{"compound": "gas-phase dissociative ionization e⁻ + InMe(NEt2) → In(NEt2) + CH3⁺ + 2 e⁻", "method": "B2GP-PLYP-D3(BJ)//ωB97X-D3(BJ)", "remark": "not checked against measurements", "0 K thermochemical threshold energy [eV]": 10.41}
{"compound": "single Au atom on freestanding pristine monolayer 1T-SnS2", "method": "HSE06+rVV10 on r2SCAN+rVV10 geometries", "remark": "the same calculation in r2SCAN+rVV10 missed its lab check", "E_sheet + E_free atom − E_sheet+atom at the most stable site [eV]": 1.67, "penetration transition-state energy vs. free atom [eV]": 0.69}
{"compound": "reaction Al(CH3)2(Cp)* → Al(CH3)(Cp)* + CH3* on Al/Ir-terminated IrAl(110)", "method": "optB88-vdW//rev-vdW-DF2", "remark": "the same calculation in rev-vdW-DF2 missed its lab check; close to its periodic image, so may depend on the cell's size", "activation barrier relative to the adsorbed reactant [eV]": 0.38, "TS energy vs. gas-phase reactant [eV]": -2.37}
{"compound": "neutral Zn atom interacting with a neutral La atom in vacuum", "system": "lowest-energy state found, with respect to the isolated atoms", "method": "scalar-relativistic Hartree-Fock", "remark": "not checked against measurements", "two-body interaction energy at 1.3 Å separation [eV]": 53.50, "two-body interaction energy at 1.4 Å separation [eV]": 37.37, "two-body interaction energy at 1.5 Å separation [eV]": 26.46, "two-body interaction energy at 1.6 Å separation [eV]": 19.00, "two-body interaction energy at 1.8 Å separation [eV]": 10.16, "two-body interaction energy at 2 Å separation [eV]": 5.478}
{"compound": "amorphous multicomponent oxide with In, Ga and Zn cations in a mole ratio of 5:1:6", "system": "nearest metal to an H on metal at an O vacancy holding one H (charge +1)", "method": "HSE06 ΔSCF on r2SCAN geometries", "remark": "not checked against measurements; a learned potential made the glass", "1-standard-deviation spread of the Ga 2p XPS chemical shift over the 4 sites at which that atom is gallium [eV]": 0.20, "1-standard-deviation spread of the In 3d XPS chemical shift over the 4 sites at which that atom is indium [eV]": 0.11}
{"compound": "an isolated pair of neutral Pt and Bi atoms", "system": "lowest electronic state found, relative to the separate atoms", "method": "scalar-relativistic Hartree-Fock", "remark": "not checked against measurements; lacks spin-orbit coupling, which matters here", "two-body interaction energy at 2 Å separation [eV]": 4.343, "two-body interaction energy at 2.2 Å separation [eV]": 1.184, "two-body interaction energy at 2.4 Å separation [eV]": -0.213}
{"compound": "PdBi", "space_group": "P63/mmc", "system": "r2SCAN structure", "method": "PBEsol + Boltzmann transport with a constant mean free path", "remark": "the same calculation in r2SCAN missed its lab check", "low-field Hall coefficient R0 for H ∥ a at T = 295 K [×10⁻¹⁰ m³/C]": -0.918, "ordinary Hall resistivity per unit field ρH/B at 295 K for weak B along c (negative for electron-like conduction) [×10⁻¹⁰ m³/C]": -1.76, "directional mean of the ordinary Hall coefficient for ωcτ ≪ 1 at 295 K (RH < 0 for electrons) [×10⁻¹⁰ m³/C]": -1.20}
{"compound": "the reaction cyclo[CH(O)CHCHCHCH]* → cyclo[CCH(O)CHCHCH]* + H* on Ru(10-15)", "method": "RPBE//rev-vdW-DF2", "remark": "not checked against measurements", "reaction energy with each species adsorbed separately [eV]": 0.40}